## CO2 dissociation to CO + O on Ru(0001) with 5.9 preadsorbed CO per nm², 1.02 nm² cell
optB88-vdW//rev-vdW-DF2 results
remark: the same calculation in rev-vdW-DF2 missed its lab check on clean surfaces' barriers
ETS − EIS, with the adsorbed reactant as initial state: 0.23 eV
reverse activation barrier from the separately adsorbed products: 1.54 eV
change in transition-state energy from the clean surface, with both energies relative to the gas: 0.13 eV